Calculated properties

Q: What does PBE give for monoclinic HfO2 in P21/c (no spin)?
A: The density is 9.85 g/cm^3 and the energy of cohesion is 7.68 eV per atom.
In the lab, HfO2 (monoclinic, P21/c) shows a cohesive energy of 7.81 eV per atom (atomization enthalpy at 298 K, thermochemical cycle). In the lab, HfO2 (monoclinic, baddeleyite type, P21/c) shows a density of 10.108 g/cm³ (298 K, X-ray density).

Q: What does r²SCAN+U give for KMnCl3 (potassium manganese chloride) in Pnma?
A: The density is 2.70 g/cm^3 and the energy relative to competing phases is -17 meV per atom.
Measurements on KMnCl3 (tetragonal perovskite) find a density of 2.67 g/cm³ (flotation in toluene).